Relaxed structures from a DFT study of the Zn vacancy at the Zn core of the 30° Shockley partial in ZnSe (F-43m)

They can include metastable forms and reference structures, such as a clean host or a free molecule. Learned potentials proposed many of the starting structures, and made any amorphous part.

The defect in the perfect supercell (Se288Zn287, net moment 2 μB), relaxed in r2SCAN:
575
Lattice="20.8208 -19.63 0 20.8208 19.63 0 0 0 16.0279" pbc="T T T"
Se 20.824 -17.177 0.001
Zn 23.137 -16.359 0
Se 16.197 -13.907 0.001
Se 23.139 -13.904 -0.001
Zn 18.511 -13.088 0
Se 11.57 -10.636 0.001
Se 18.512 -10.633 -0.001
Zn 13.883 -9.817 0.001
Zn 20.827 -9.815 -0.001
Se 13.884 -7.363 0
Zn 9.253 -6.546 0.001
Zn 16.198 -6.543 -0.001
Se 9.255 -4.092 0
Se 16.197 -4.089 -0.001
Se 37.015 -4.09 0
Zn 4.625 -3.274 0.001
Zn 11.568 -3.273 -0.001
Se 4.628 -0.82 0
Se 11.569 -0.818 -0.001
Se 25.454 -0.821 -0.001
Se 32.397 -0.834 0.002
Se 39.331 -0.819 0.004
Zn 0.001 -0.002 0.002
Zn 6.941 -0.001 -0.001
Zn 34.703 -0.008 0.002
Se 27.765 2.449 0.001
Se 6.943 2.453 -0.002
Se 20.821 2.455 -0.001
Se 34.705 2.45 0.003
Zn 23.136 3.271 0
Zn 30.079 3.263 0.002
Zn 37.018 3.267 0.002
Se 23.133 5.725 0.001
Se 30.078 5.719 0.001
Zn 25.448 6.541 0.001
Zn 32.39 6.539 0.002
Se 25.446 8.995 0.002
Zn 20.81 9.817 0.001
Zn 27.76 9.811 0.001
Se 20.813 12.27 0.001
Se 27.76 12.266 0.001
Zn 16.111 13.074 0.008
Zn 23.126 13.085 0.001
Se 23.133 15.539 0.002
Zn 18.496 16.353 0.004
Zn 33.595 -6.564 1.943
Zn 19.667 -16.36 2.005
Se 19.668 -13.905 2.003
Se 26.608 -13.905 2.001
Zn 15.041 -13.089 2.005
Zn 21.983 -13.087 2.002
Se 15.041 -10.634 2.004
Se 21.985 -10.632 2.001
Se 28.926 -10.63 1.996
Zn 10.411 -9.819 2.005
Zn 17.355 -9.815 2.003
Zn 24.3 -9.814 2
Se 10.412 -7.364 2.004
Se 17.356 -7.361 2.002
Se 24.31 -7.361 1.994
Se 31.251 -7.354 1.988
Zn 12.726 -6.545 2.004
Zn 19.672 -6.542 2.001
Zn 26.632 -6.545 1.989
Se 5.784 -4.093 2.004
Se 12.726 -4.091 2.003
Se 19.669 -4.088 2.002
Se 26.619 -4.092 1.997
Se 33.546 -4.095 2.006
Zn 8.097 -3.274 2.004
Zn 15.04 -3.271 2.002
Zn 21.985 -3.272 2
Zn 28.941 -3.284 1.989
Zn 35.855 -3.282 1.998
Se 1.159 -0.819 2.005
Se 8.098 -0.82 2.003
Se 15.039 -0.816 2.001
Se 21.981 -0.818 2.002
Se 28.925 -0.826 2.002
Se 35.861 -0.82 2.007
Zn 3.471 -0.001 2.004
Zn 10.411 0.001 2.002
Zn 17.352 0.004 2.001
Zn 24.297 -0.003 2.001
Zn 31.241 -0.015 2.003
Zn 38.171 -0.004 2.006
Se 31.237 2.444 2.004
Se 3.473 2.453 2.003
Se 10.412 2.455 2.001
Se 17.349 2.459 2
Se 24.293 2.452 2.004
Se 38.175 2.453 2.006
Zn 5.786 3.272 2.002
Zn 12.723 3.28 1.999
Zn 19.664 3.275 2.002
Zn 26.608 3.267 2.004
Zn 33.548 3.266 2.007
Se 12.721 5.733 1.995
Se 19.661 5.729 2.001
Se 26.605 5.722 2.005
Se 33.548 5.722 2.005
Zn 8.101 6.549 1.998
Zn 21.975 6.544 2.004
Zn 28.92 6.538 2.005
Zn 15.028 6.565 1.99
Se 15.022 9.021 1.981
Se 21.973 8.998 2.004
Se 28.919 8.993 2.005
Zn 10.423 9.829 1.983
Zn 17.337 9.827 1.999
Zn 24.287 9.813 2.005
Se 17.341 12.276 2.001
Se 24.287 12.267 2.005
Zn 19.651 13.089 2.002
Zn 26.601 13.083 2.005
Se 19.664 15.542 2.006
Zn 21.975 16.357 2.005
Se 20.823 -17.177 4.008
Zn 23.136 -16.36 4.007
Se 16.198 -13.905 4.008
Se 23.137 -13.905 4.006
Zn 18.511 -13.087 4.007
Zn 25.452 -13.087 4.004
Se 11.57 -10.636 4.008
Se 18.513 -10.632 4.006
Se 25.453 -10.634 4.003
Zn 13.884 -9.817 4.008
Zn 20.827 -9.814 4.005
Zn 27.77 -9.816 3.998
Se 13.884 -7.362 4.007
Se 20.831 -7.36 4.003
Se 27.773 -7.363 3.998
Zn 9.252 -6.547 4.008
Zn 16.199 -6.543 4.006
Zn 23.148 -6.544 4
Zn 30.092 -6.548 3.987
Se 9.254 -4.093 4.007
Se 16.198 -4.088 4.005
Se 23.143 -4.09 4.002
Se 30.082 -4.093 4.005
Se 37.015 -4.089 4.011
Zn 4.625 -3.274 4.008
Zn 11.568 -3.273 4.006
Zn 18.512 -3.269 4.005
Zn 25.46 -3.276 4
Zn 32.398 -3.28 4.003
Se 4.628 -0.82 4.008
Se 11.568 -0.819 4.005
Se 18.509 -0.815 4.005
Se 25.454 -0.821 4.005
Se 32.393 -0.822 4.012
Se 39.33 -0.819 4.01
Zn 0 -0.002 4.009
Zn 6.941 -0.001 4.006
Zn 13.881 0.003 4.004
Zn 20.825 0.001 4.005
Zn 27.77 -0.008 4.005
Zn 34.706 -0.005 4.01
Se 27.766 2.448 4.008
Se 6.942 2.452 4.005
Se 13.88 2.457 4.002
Se 20.821 2.456 4.006
Se 34.705 2.452 4.01
Zn 9.255 3.274 4.004
Zn 16.191 3.281 4.001
Zn 23.137 3.271 4.007
Zn 30.08 3.262 4.008
Zn 37.018 3.269 4.009
Se 9.255 5.726 4.002
Se 16.187 5.737 3.997
Se 23.133 5.725 4.008
Se 30.078 5.718 4.008
Zn 18.502 6.549 4.004
Zn 25.448 6.54 4.009
Zn 32.391 6.539 4.009
Zn 11.568 6.551 4.001
Se 11.567 9.001 3.997
Se 18.5 9.002 4.003
Se 25.446 8.995 4.009
Zn 13.88 9.825 3.996
Zn 20.814 9.817 4.007
Zn 27.76 9.81 4.009
Se 13.879 12.274 4.005
Se 20.814 12.27 4.009
Se 27.759 12.265 4.009
Zn 16.19 13.086 4.007
Zn 23.128 13.085 4.008
Se 23.133 15.539 4.009
Zn 18.504 16.356 4.01
Zn 19.666 -16.36 6.011
Se 19.667 -13.905 6.011
Se 26.606 -13.907 6.008
Zn 15.041 -13.089 6.012
Zn 21.981 -13.088 6.009
Se 15.041 -10.634 6.011
Se 21.982 -10.633 6.008
Se 28.921 -10.634 6.005
Zn 10.412 -9.82 6.012
Zn 17.355 -9.815 6.01
Zn 24.297 -9.816 6.006
Se 10.412 -7.365 6.011
Se 17.358 -7.36 6.009
Se 24.299 -7.363 6.005
Se 31.231 -7.362 6.003
Zn 12.726 -6.545 6.01
Zn 19.673 -6.542 6.008
Zn 26.615 -6.546 6.003
Zn 33.542 -6.542 6.01
Se 5.782 -4.094 6.012
Se 12.726 -4.091 6.009
Se 19.67 -4.088 6.008
Se 26.612 -4.093 6.007
Se 33.546 -4.09 6.016
Zn 8.096 -3.275 6.011
Zn 15.04 -3.271 6.009
Zn 21.987 -3.273 6.008
Zn 28.928 -3.279 6.009
Zn 35.859 -3.278 6.016
Se 1.157 -0.82 6.013
Se 8.098 -0.821 6.01
Se 15.038 -0.816 6.008
Se 21.982 -0.818 6.008
Se 28.924 -0.823 6.012
Se 35.86 -0.821 6.015
Zn 3.47 -0.002 6.011
Zn 10.411 -0.001 6.009
Zn 17.351 0.005 6.008
Zn 24.298 -0.004 6.01
Zn 31.238 -0.009 6.016
Zn 38.172 -0.004 6.014
Se 31.236 2.447 6.014
Se 3.472 2.452 6.01
Se 10.411 2.452 6.008
Se 17.348 2.461 6.007
Se 24.294 2.451 6.011
Se 38.174 2.452 6.013
Zn 5.785 3.271 6.009
Zn 12.723 3.274 6.007
Zn 19.663 3.275 6.009
Zn 26.61 3.265 6.012
Zn 33.549 3.267 6.014
Se 12.722 5.726 6.005
Se 19.659 5.73 6.009
Se 26.607 5.72 6.012
Se 33.548 5.722 6.012
Zn 8.1 6.544 6.006
Zn 15.033 6.548 6.006
Zn 21.974 6.544 6.011
Zn 28.921 6.535 6.013
Se 15.033 9 6.005
Se 21.971 8.999 6.013
Se 28.919 8.991 6.012
Zn 10.416 9.816 6.003
Zn 17.345 9.818 6.011
Zn 24.286 9.813 6.013
Se 17.346 12.27 6.017
Se 24.283 12.267 6.014
Zn 19.658 13.087 6.015
Zn 26.599 13.083 6.013
Se 19.662 15.54 6.015
Zn 21.974 16.356 6.013
Se 20.822 -17.179 8.015
Zn 23.135 -16.361 8.014
Se 16.197 -13.907 8.015
Se 23.136 -13.907 8.013
Zn 18.511 -13.088 8.014
Zn 25.45 -13.088 8.011
Se 11.57 -10.637 8.015
Se 18.512 -10.633 8.014
Se 25.451 -10.635 8.01
Zn 13.883 -9.817 8.014
Zn 20.826 -9.815 8.012
Zn 27.767 -9.817 8.01
Se 13.884 -7.363 8.014
Se 20.829 -7.361 8.012
Se 27.766 -7.364 8.007
Zn 30.084 -6.55 8.015
Zn 9.252 -6.547 8.014
Zn 16.199 -6.543 8.013
Zn 23.145 -6.544 8.011
Se 9.254 -4.093 8.014
Se 16.198 -4.089 8.012
Se 23.142 -4.091 8.012
Se 30.079 -4.095 8.014
Se 37.011 -4.092 8.023
Zn 4.624 -3.275 8.016
Zn 11.568 -3.274 8.013
Zn 18.512 -3.27 8.012
Zn 25.459 -3.277 8.014
Zn 32.397 -3.286 8.03
Se 4.627 -0.822 8.015
Se 11.568 -0.82 8.012
Se 18.509 -0.815 8.011
Se 25.454 -0.822 8.014
Se 32.393 -0.827 8.021
Se 39.328 -0.821 8.018
Zn 6.94 -0.003 8.013
Zn 13.881 0.001 8.012
Zn 20.825 0.001 8.012
Zn 27.77 -0.01 8.018
Zn 34.706 -0.008 8.021
Se 27.766 2.447 8.017
Se 34.705 2.449 8.017
Se 6.941 2.451 8.012
Se 13.88 2.454 8.011
Se 20.821 2.455 8.012
Zn 9.254 3.272 8.011
Zn 16.192 3.278 8.013
Zn 23.136 3.27 8.014
Zn 30.081 3.259 8.02
Zn 37.017 3.268 8.016
Se 9.254 5.723 8.01
Se 16.189 5.732 8.013
Se 23.133 5.725 8.014
Se 30.079 5.716 8.018
Zn 11.567 6.547 8.01
Zn 18.502 6.548 8.015
Zn 25.448 6.54 8.015
Zn 32.391 6.538 8.016
Se 11.565 8.996 8.009
Se 18.499 9.001 8.018
Se 25.446 8.994 8.015
Zn 13.878 9.818 8.013
Zn 20.813 9.816 8.018
Zn 27.76 9.81 8.015
Se 13.875 12.268 8.016
Se 20.807 12.27 8.025
Se 27.759 12.264 8.015
Zn 16.184 13.084 8.024
Zn 23.124 13.084 8.02
Se 23.13 15.538 8.018
Zn 18.5 16.354 8.02
Zn 20.819 19.627 8.016
Zn 19.665 -16.361 10.018
Se 19.667 -13.906 10.018
Se 26.606 -13.907 10.015
Zn 15.04 -13.091 10.018
Zn 21.981 -13.088 10.016
Se 15.041 -10.636 10.018
Se 21.982 -10.634 10.016
Se 28.92 -10.635 10.013
Zn 10.412 -9.819 10.018
Zn 17.355 -9.816 10.017
Zn 24.297 -9.816 10.014
Se 10.412 -7.365 10.018
Se 17.356 -7.361 10.016
Se 24.301 -7.362 10.016
Se 31.234 -7.361 10.012
Zn 12.726 -6.546 10.017
Zn 19.671 -6.543 10.016
Zn 26.621 -6.547 10.016
Se 5.782 -4.094 10.018
Se 12.726 -4.092 10.017
Se 19.669 -4.089 10.015
Se 26.614 -4.093 10.017
Se 33.543 -4.109 10.029
Zn 8.096 -3.275 10.017
Zn 15.04 -3.272 10.016
Zn 21.984 -3.272 10.016
Zn 28.937 -3.289 10.03
Zn 35.849 -3.288 10.036
Se 1.156 -0.821 10.02
Se 8.097 -0.821 10.017
Se 15.039 -0.818 10.015
Se 21.981 -0.818 10.016
Se 28.925 -0.829 10.022
Se 35.858 -0.826 10.024
Zn 3.469 -0.003 10.018
Zn 10.411 -0.001 10.016
Zn 17.352 0.003 10.016
Zn 24.297 -0.003 10.018
Zn 31.242 -0.025 10.03
Zn 38.168 -0.006 10.022
Se 31.238 2.436 10.025
Se 3.471 2.451 10.017
Se 10.411 2.451 10.015
Se 17.35 2.457 10.016
Se 24.293 2.451 10.017
Se 38.173 2.45 10.02
Zn 5.785 3.27 10.016
Zn 12.723 3.274 10.015
Zn 19.664 3.274 10.016
Zn 26.608 3.266 10.02
Zn 33.548 3.263 10.021
Se 12.721 5.725 10.014
Se 19.661 5.728 10.017
Se 26.606 5.721 10.019
Se 33.548 5.719 10.02
Zn 8.099 6.545 10.014
Zn 21.975 6.544 10.018
Zn 28.92 6.537 10.02
Zn 15.03 6.554 10.02
Se 15.025 9.005 10.021
Se 21.973 8.997 10.02
Se 28.919 8.992 10.019
Zn 10.417 9.822 10.021
Zn 17.334 9.822 10.023
Zn 24.287 9.812 10.019
Se 17.322 12.273 10.039
Se 24.285 12.266 10.021
Zn 19.64 13.087 10.031
Zn 26.6 13.083 10.019
Se 19.656 15.539 10.025
Zn 21.97 16.355 10.021
Zn 33.575 -6.581 10.073
Se 20.822 -17.179 12.022
Zn 23.136 -16.361 12.021
Se 16.197 -13.909 12.022
Se 23.137 -13.906 12.02
Zn 18.51 -13.089 12.021
Zn 25.452 -13.088 12.018
Se 11.57 -10.637 12.022
Se 18.511 -10.634 12.021
Se 25.451 -10.635 12.018
Zn 13.883 -9.818 12.021
Zn 20.826 -9.815 12.019
Zn 27.767 -9.813 12.018
Se 13.884 -7.363 12.021
Se 20.828 -7.361 12.019
Se 27.778 -7.364 12.017
Zn 9.253 -6.547 12.021
Zn 16.198 -6.544 12.02
Zn 23.144 -6.544 12.018
Se 9.254 -4.093 12.021
Se 16.197 -4.09 12.02
Se 23.141 -4.09 12.019
Se 30.092 -4.109 12.023
Se 37.001 -4.095 12.039
Zn 4.624 -3.275 12.022
Zn 11.568 -3.273 12.02
Zn 18.511 -3.271 12.019
Zn 25.459 -3.277 12.022
Se 32.399 -0.852 12.035
Se 4.627 -0.821 12.021
Se 11.568 -0.82 12.02
Se 18.509 -0.816 12.019
Se 25.453 -0.821 12.021
Se 39.327 -0.823 12.024
Zn 6.941 -0.002 12.02
Zn 13.881 0.001 12.019
Zn 20.824 0.001 12.019
Zn 27.77 -0.009 12.025
Zn 34.702 -0.014 12.03
Se 27.765 2.448 12.023
Se 34.704 2.445 12.025
Se 6.941 2.451 12.02
Se 13.88 2.455 12.019
Se 20.821 2.455 12.02
Zn 9.255 3.272 12.018
Zn 16.192 3.279 12.02
Zn 23.136 3.271 12.021
Zn 30.079 3.261 12.024
Zn 37.017 3.265 12.023
Se 9.255 5.723 12.016
Se 16.189 5.731 12.021
Se 23.134 5.725 12.021
Se 30.078 5.718 12.023
Zn 25.448 6.54 12.022
Zn 32.39 6.538 12.022
Zn 11.566 6.556 12.018
Zn 18.502 6.551 12.02
Se 11.565 8.998 12.02
Se 18.498 9.002 12.024
Se 25.446 8.995 12.022
Zn 20.809 9.816 12.023
Zn 27.76 9.811 12.022
Zn 13.862 9.892 12.016
Se 20.809 12.269 12.028
Se 27.76 12.265 12.022
Zn 16.101 13.072 12.044
Zn 23.124 13.084 12.024
Se 23.131 15.538 12.023
Zn 18.487 16.349 12.03
Zn 20.818 19.626 12.023
Zn 30.123 -6.581 12.07
Zn 32.431 -3.331 12.085
Se 13.806 12.298 12.104
Zn 19.666 -16.362 14.025
Se 19.667 -13.907 14.025
Se 26.61 -13.903 14.022
Zn 15.04 -13.09 14.025
Zn 21.981 -13.088 14.023
Se 15.041 -10.635 14.025
Se 21.983 -10.633 14.023
Se 28.926 -10.629 14.017
Zn 10.411 -9.819 14.025
Zn 17.355 -9.816 14.024
Zn 24.298 -9.815 14.021
Zn 31.227 -9.735 14.009
Se 10.412 -7.364 14.025
Se 17.356 -7.362 14.024
Se 24.304 -7.362 14.021
Se 31.35 -7.33 14
Zn 12.726 -6.545 14.024
Zn 19.671 -6.543 14.023
Zn 26.625 -6.548 14.019
Se 33.557 -4.206 14.043
Se 5.783 -4.093 14.025
Se 12.726 -4.091 14.024
Se 19.668 -4.089 14.023
Se 26.617 -4.093 14.022
Zn 8.097 -3.274 14.024
Zn 15.039 -3.271 14.023
Zn 21.984 -3.272 14.022
Zn 28.945 -3.29 14.023
Zn 35.787 -3.296 14.04
Se 1.158 -0.82 14.026
Se 8.098 -0.82 14.024
Se 15.039 -0.817 14.023
Se 21.981 -0.818 14.023
Se 28.926 -0.828 14.025
Se 35.858 -0.828 14.031
Zn 3.471 -0.002 14.025
Zn 10.411 0 14.023
Zn 17.352 0.004 14.023
Zn 24.297 -0.003 14.024
Zn 31.243 -0.018 14.029
Zn 38.171 -0.01 14.029
Se 31.237 2.442 14.027
Se 38.172 2.448 14.027
Se 3.473 2.453 14.024
Se 10.412 2.453 14.022
Se 17.35 2.458 14.022
Se 24.293 2.452 14.024
Zn 5.787 3.272 14.023
Zn 12.724 3.278 14.021
Zn 19.664 3.276 14.023
Zn 26.608 3.267 14.025
Zn 33.548 3.265 14.027
Se 12.722 5.729 14.02
Se 19.661 5.729 14.023
Se 26.605 5.722 14.026
Se 33.548 5.721 14.026
Zn 8.105 6.548 14.02
Zn 21.975 6.545 14.025
Zn 28.919 6.538 14.026
Zn 15.029 6.569 14.02
Se 15.019 9.015 14.017
Se 21.973 8.998 14.026
Se 28.919 8.993 14.026
Zn 17.326 9.832 14.024
Zn 24.286 9.813 14.026
Se 17.327 12.279 14.032
Se 24.287 12.267 14.026
Zn 19.636 13.085 14.03
Zn 26.601 13.083 14.025
Se 19.66 15.54 14.028
Zn 21.972 16.355 14.027
Se 13.824 12.331 15.933
Zn 25.454 -13.086 16.025
Se 25.456 -10.631 16.023
Zn 27.774 -9.81 16.018
Se 20.83 -7.36 16.025
Se 27.799 -7.36 16.012
Zn 30.147 -6.567 15.96
Zn 23.146 -6.543 16.024
Se 23.142 -4.09 16.025
Se 30.099 -4.1 16.023
Zn 18.511 -3.27 16.026
Zn 25.46 -3.276 16.022
Zn 32.439 -3.307 15.978
Se 18.509 -0.816 16.026
Zn 13.882 0.003 16.026
Zn 20.824 0.001 16.026
Zn 27.771 -0.008 16.026
Se 13.881 2.457 16.025
Zn 9.256 3.276 16.025
Zn 16.192 3.281 16.024
Se 9.258 5.728 16.024
Se 16.189 5.735 16.021
Zn 11.568 6.567 16.018
Zn 18.502 6.553 16.026
Se 11.567 9.013 16.008
Se 18.498 9.004 16.025
Zn 13.863 9.911 16.005
